AuInTe₂ (#4) was studied in DFT-r2SCAN (remark: doubtful: it includes the strain energy of another functional's geometry), where its formation energy equals -0.24 eV per atom.

Within DFT (LDA), the (100) surface of AgCuTl2Cl6 (I4/mmm) (13.7 Å film) (remark: doubtful) is found to have a work function of 6.53 eV.

Within PET-OMAD-S (machine-learned potential), CdN₁₂Zn (#1) is found to have a formation energy of 0.31 eV per atom.

Within DFT-PBEsol, the (11-20) surface of GaAl2N2P (P3m1) (6.7 Å film) is found to have a theoretical band gap of 0.97 eV.

A substitutional Pt impurity at the Al site in L21 AlCu₂Ti (site fraction 1/8) was studied in PET-OMat-S (machine-learned potential), where its substitution energy equals -0.50 eV.

The (010) surface of ScWO4 (Cmmm) (3.5 Å film) was studied in MS-PBEl (remark: doubtful: it includes the strain energy of another functional's geometry), where its surface energy equals 0.87 J/m².

A substitutional Ti impurity at the In site in CuAu-ordered copper indium sulfide (#115) (site fraction 1/8) was studied in r²SCAN+D3(BJ), where its net spin moment of the cell equals 1 μB and its largest spin moment on one atom equals 0.782 μB.

The (001) surface of AsMgPd₂ (#62) (11.2-Å-thick slab) was studied in HSEsol (remark: doubtful: it includes the strain energy of another functional's geometry), where its surface energy equals 1.16 J/m².

Within DFT-r2SCAN, Ti substituting for Co in C15 NbCo2 (Fd-3m) (1 in 16) is found to have a reflectance at 589 nm of 59.61 %, a refractive index at 589 nm of 3.141, an extinction coefficient at 589 nm of 3.736, a refractive index at 193 nm of 1.037 and an extinction coefficient at 193 nm of 2.630.

Within rev-vdW-DF2, a substitutional P impurity at the Te site (site 1 of 4) in Sn₅Te₇ (#164) (site fraction 1/21) is found to have a density of states within about 0.4 eV of the Fermi level of 0.491 states/eV per atom.

Within r²SCAN+SOC, a substitutional Zr impurity at the Ti site (site 2 of 3) in C₄Ti₇V (#160) (with 14.3% zirconium) is found to have a density of states within about 0.4 eV of the Fermi level of 0.599 states/eV per atom.

Within r²SCAN0, Li2ZnSi (F-43m) is found to have a theoretical widest gap near the Fermi level of 1.383 eV and a theoretical gap between filled and empty levels of 1.383 eV.

A substitutional Co impurity at the Ca site in davemaoite (calcium metasilicate) (#221) (with 25% cobalt) was studied in DD-RSH-CAM (remark: doubtful: the cell's symmetry or starting geometry may have kept it from a lower structure), where its theoretical widest gap near the Fermi level equals 7.462 eV, its theoretical gap between filled and empty levels equals 7.462 eV and its largest spin moment on one atom equals 2.902 μB.

A substitutional Br impurity at the Se site (site 4 of 4) in GaInSe₂ (#156) (site fraction 1/16) was studied in rev-vdW-DF2, where its theoretical gap between filled and empty levels equals 0.000 eV.

The (010) surface of C₅Ta₃W₂ (#71) (4.4-Å-thick slab) was studied in DFT-r2SCAN, where its work function equals 3.54 eV.

Within DFT-HSE06, a substitutional Cu impurity at the Mg site in In₆MgZr (#123) (site fraction 1/4) is found to have a substitution energy of 0.67 eV.